Calculated properties

[DFT (r2SCAN)] LiAuAs2I8 (P2, no. 3): density = 5.03 g/cm³, energy above competing phases = 44 meV/atom, cohesive energy = 2.07 eV/atom
[r2SCAN+rVV10] BiSbS2I2 (Pmn21): density = 5.89 g/cm³, energy above competing phases = -1 meV/atom, cohesive energy = 2.84 eV/atom
[DFT (r2SCAN)] CsGeH3 (Cm, no. 8): density = 2.92 g/cm³, energy above competing phases = 15 meV/atom, cohesive energy = 2.51 eV/atom
[r2SCAN+rVV10] ThTe2S (P21/m, no. 11): density = 6.88 g/cm³, energy above competing phases = 67 meV/atom, cohesive energy = 5.04 eV/atom
[DFT (r2SCAN)] TbHgPb (P-62m, no. 189): density = 11.68 g/cm³, energy above competing phases = 145 meV/atom, states at Fermi level = 0.71 per eV per atom
[r2SCAN+rVV10] CsInPo2 (C2/c): density = 6.19 g/cm³, cohesive energy = 2.79 eV/atom
[vdW-DF3-opt2] AgCd2NbF6 (R-3): density = 5.74 g/cm³, energy above competing phases = 46 meV/atom, states at Fermi level = 0.09 per eV per atom
[DFT (r2SCAN)] IrBiAs (P21/c, no. 14): density = 12.44 g/cm³, energy above competing phases = -25 meV/atom, cohesive energy = 4.42 eV/atom
[rev-vdW-DF2] Li2MgCdSb2 (I-42d, no. 122): density = 4.44 g/cm³, energy above competing phases = 0 meV/atom
[r2SCAN+rVV10] BaCd2I2Br4 (I4/mmm, no. 139): density = 5.18 g/cm³, energy above competing phases = 180 meV/atom, cohesive energy = 2.78 eV/atom
[DFT (r2SCAN)] SiO2 (I-42d, no. 122): density = 2.23 g/cm³, energy above competing phases = 6 meV/atom, cohesive energy = 6.47 eV/atom; vs experiment: SiO2 (hexagonal quartz-like): density = 2.65 g/cm³; SiO2 (α): cohesive energy = 1851 kJ/mol (0 K, from formation enthalpies)
[DFT (r2SCAN)] NaLiPd2 (P-6m2, no. 187): density = 6.56 g/cm³, energy above competing phases = 63 meV/atom, cohesive energy = 2.94 eV/atom, states at Fermi level = 0.29 per eV per atom